Computed values

## LiBiPoI$_2$ in R3m
optB86b-vdW results
volumetric mass density: 6.17 g/cm³
decomposition energy ΔE$_d$ (compound minus competing phases): 27 meV per atom

## Pd$_2$AgCd in I4/mmm
DFT (r2SCAN) results
volumetric mass density: 10.92 g/cm³
decomposition energy ΔE$_d$ (compound minus competing phases): -17 meV per atom
cohesive energy per atom: 3.34 eV/atom
N(E$_F$): 0.22 per eV per atom

## chromic anhydride in Ama2
DFT (r2SCAN) results
volumetric mass density: 2.82 g/cm³
cohesive energy per atom: 4.64 eV/atom
measured: density = 2.81 g/cm³ (orthorhombic), cohesive energy = 1733.6 kJ/mol (298.15 K, atomisation enthalpy at 298 K)

## Fr$_6$Te$_2$BrCl in P4mm
r²SCAN+rVV10 results
volumetric mass density: 5.44 g/cm³
decomposition energy ΔE$_d$ (compound minus competing phases): 37 meV per atom

## Fe$_2$MnSb in Cmcm
DFT (r2SCAN) results
volumetric mass density: 7.44 g/cm³
decomposition energy ΔE$_d$ (compound minus competing phases): 79 meV per atom
cohesive energy per atom: 3.81 eV/atom
N(E$_F$): 0.54 per eV per atom

## silver(I) hexafluoroarsenate in R-3m
DFT (r2SCAN) results
volumetric mass density: 4.88 g/cm³
decomposition energy ΔE$_d$ (compound minus competing phases): 7 meV per atom
cohesive energy per atom: 3.45 eV/atom

## YTiGe$_3$ in P6$_3$/mmc
optB86b-vdW results
volumetric mass density: 6.15 g/cm³
decomposition energy ΔE$_d$ (compound minus competing phases): 44 meV per atom
N(E$_F$): 0.25 per eV per atom

## Mn$_4$NBr$_5$ in P-3m1
r²SCAN+U+rVV10 results
volumetric mass density: 4.70 g/cm³
decomposition energy ΔE$_d$ (compound minus competing phases): 87 meV per atom

## Mn3Si in P63/mmc
DFT (r2SCAN) results
volumetric mass density: 6.36 g/cm³
cohesive energy per atom: 3.80 eV/atom
N(E$_F$): 0.50 per eV per atom
measured: Mn3Si (cubic, Fm-3m): density = 6.6 g/cm³ (theoretical density)

## RaBa$_2$Br$_6$ in Immm
r²SCAN+rVV10 results
volumetric mass density: 4.71 g/cm³
cohesive energy per atom: 4.19 eV/atom

## V3IrC in Pm-3m
DFT (r2SCAN) results
volumetric mass density: 9.74 g/cm³
cohesive energy per atom: 6.19 eV/atom
N(E$_F$): 0.72 per eV per atom

## Ti$_5$As$_3$ in P6$_3$/mcm
DFT (PBE) results
volumetric mass density: 6.02 g/cm³
decomposition energy ΔE$_d$ (compound minus competing phases): 26 meV per atom
cohesive energy per atom: 5.28 eV/atom
N(E$_F$): 1.32 per eV per atom

## ZrTi in P-6m2
DFT (r2SCAN) results
volumetric mass density: 5.64 g/cm³
decomposition energy ΔE$_d$ (compound minus competing phases): 100 meV per atom
cohesive energy per atom: 5.09 eV/atom
N(E$_F$): 0.87 per eV per atom

## Ti$_2$BBi$_2$ in P6$_3$/mmc
DFT (PBE) results
volumetric mass density: 7.76 g/cm³
decomposition energy ΔE$_d$ (compound minus competing phases): 106 meV per atom
cohesive energy per atom: 4.71 eV/atom
N(E$_F$): 0.32 per eV per atom

## LuHf$_2$TaO$_8$ in P2/c
DFT (r2SCAN) results
volumetric mass density: 10.13 g/cm³
cohesive energy per atom: 7.60 eV/atom

## Ti2OsIrCu2 in P4mm
DFT (PBE) results
volumetric mass density: 11.88 g/cm³
decomposition energy ΔE$_d$ (compound minus competing phases): 118 meV per atom
cohesive energy per atom: 5.96 eV/atom
N(E$_F$): 0.77 per eV per atom